DFT results

Crystal  Space group  System  Method  Remark  γ_surf [J/m²]  lab value
ordered PbTe₀.₅S₀.₅  R3̄m  (112̄0)-oriented surface, 8.7 Å thin film  PET-MAD-S 1.6 (machine-learned potential)  -  0.25  -
ordered Mg₀.₅Hg₀.₅Te  R3m  (112̄0)-oriented surface, 6.9 Å thin film  r²SCAN  -  0.28  -
C54 TiSi₂  -  (100)-oriented surface, 4.8 Å thin film  PBEsol  -  2.22  -
TaWMo  I4mm  (100) surface, 4.8 Å film  EAM (force field)  -  2.64  -
ScInN2  Cmmm  (010) surface, 11.5 Å film  PBE  -  0.91  -
RhPt  P4/mmm  (110)-oriented surface, 9.6 Å thin film  PBEsol  -  2.53  -
PbSi₂Ge₃  Imm2  (010)-oriented surface, 12.2 Å thin film  PET-OMat-S (machine-learned potential)  -  0.88  -
zinc-blende InP  F-43m  (110) surface, 12.6 Å film  PBE+D3(BJ)  -  0.81  surface energy 0.86 J/m² ((110) face, fracture surface energy)
t-ZrO₂  -  (100)-oriented surface, 5.4 Å thin film  rigid-ion Morse (force field)  doubtful  2.53  ZrO2 (tetragonal, P42/nmc): mean surface energy 0.9 J/m² (powder, nanostructure, surface enthalpy, nanocrystalline, area from XRD crystallite size, oxide melt solution calorimetry)
cubic CdS  F4̄3m  (110)-oriented surface, 12.5 Å thin film  PBEsol  -  0.42  -
Mo₃Ag₂  C2/m  (100)-oriented surface, 6.8 Å thin film  r²SCAN  -  2.87  -
HfO₂  Pbca  (001)-oriented surface, 15.1 Å thin film  SevenNet-l3i5+D3(BJ) (machine-learned potential)  -  1.95  -
GaAl₂N₃  Imm2  (010)-oriented surface, 18.7 Å thin film  BLYP  doubtful: it includes the strain energy of another functional's geometry  2.08  -
TiS  P-6m2  (11-20) surface, 9.8 Å film  PBE  -  1.65  -
ordered Ta₀.₅Nb₀.₅C  P6̄m2  (112̄0)-oriented surface, 3.7 Å thin film  PBEsol  -  2.36  -
TaSiC₂  R3m  (112̄0)-oriented surface, 8.0 Å thin film  PBEsol  -  2.09  -
ordered In₀.₄Ga₀.₆As  C2  (100)-oriented surface, 13.8 Å thin film  MACE-MPA-0 (machine-learned potential)  -  0.71  -
SrCaSbI  P4/mmm  (110)-oriented surface, 9.9 Å thin film  WC  doubtful: it includes the strain energy of another functional's geometry  0.28  -
MoCoSi  F4̄3m  (110)-oriented surface, 5.9 Å thin film  PBE  -  2.00  -
Ti₂Cu  I4/mmm  (001)-oriented surface, 5.3 Å thin film  PBEsol  -  2.76  -
CaMgS2  R-3m  (10-10) surface, 5.6 Å film  PBE  -  0.78  -
beta-NaFeO2-type MgSiN₂  -  (010)-oriented surface, 6.5 Å thin film  PBEsol  -  2.11  -
Ti3HfCN3  R3m  (11-20) surface, 4.6 Å film  PBE  -  2.95  -
beta-Si₃N₄  -  (0001)-oriented surface, 5.8 Å thin film  LDA  -  3.03  Si3N4 (phase not stated): mean surface energy 1.8 J/m² (clean powder)
NaBiS₂  Fdd2  (100)-oriented surface, 9.9 Å thin film  r²SCAN  doubtful: it includes the strain energy of another functional's geometry  0.59  -
HfTiGe2Si2  C2  (100) surface, 4.3 Å film  PBE  doubtful: it includes the strain energy of another functional's geometry  1.33  -
ordered NbAs₀.₅P₀.₅  Pc  (010)-oriented surface, 9.6 Å thin film  WC  doubtful: it includes the strain energy of another functional's geometry  2.15  -
Ti₂NbAl₃  P3̄m1  (101̄0)-oriented surface, 15.6 Å thin film  LDA  doubtful: it includes the strain energy of another functional's geometry  2.16  -
clinopyroxene MgGeO3  C2/c  (001) surface, 5.1 Å film  vdW-DF2  doubtful: it includes the strain energy of another functional's geometry  1.41  -
InScO₃  C2/m  (100)-oriented surface, 5.7 Å thin film  PBEsol  -  0.98  -
CuSe  P63/mmc  (10-10) surface, 6.7 Å film  PBEsol  -  0.66  -
ZrTiN2  R-3m  (10-10) surface, 3.6 Å film  PET-OMat-S (machine-learned potential)  -  2.27  -